{"compound": "BeWN2", "space_group": "P63mc", "system": "(10-11) surface", "method": "r2SCAN meta-GGA", "remark": "may be polar", "surface formation energy [J/m2]": 2.72}
{"compound": "LiInI2", "space_group": "I-42d", "system": "(100) surface", "method": "r2SCAN+rVV10", "remark": "perhaps lowered by a distortion", "surface formation energy [J/m2]": 0.23}
{"compound": "K3Al12O4N10", "space_group": "I-42m", "method": "r2SCAN+rVV10", "enthalpy of formation [eV/atom]": -1.84}
{"compound": "CaLu2HfSe6", "space_group": "C2/m", "method": "r2SCAN meta-GGA", "shear modulus [GPa]": 27, "tensile modulus [GPa]": 66}
{"compound": "Ba7Ta8O24", "space_group": "Pm-3m", "method": "r2SCAN meta-GGA", "enthalpy of formation [eV/atom]": -3.18}
{"compound": "LiSiB6", "space_group": "Cmce", "system": "gap: HSE06, wavelength: 589, thickness: 500", "method": "an independent-particle absorption spectrum (r2SCAN, shifted to HSE06's gap)", "theoretical absorption onset offset E_onset − E_g [eV]": 0.54, "refractive index n (λ = 589 nm)": 2.95, "birefringence (λ = 589 nm)": 0.056}
{"compound": "CoTa3Se6", "space_group": "P6322", "method": "r2SCAN meta-GGA", "mass density [g/cc]": 8.99, "decomposition energy (negative if stable) [meV atom⁻¹]": 5, "crystal binding energy relative to isolated atoms [eV/atom]": 5.22, "total density of states (TDOS) at E_F [per eV per atom]": 0.34}
{"compound": "KNaCuP", "space_group": "Pmma", "method": "r2SCANh", "theoretical E_g^dir [eV]": 1.26, "mass density [g/cc]": 2.83, "decomposition energy (negative if stable) [meV atom⁻¹]": 41}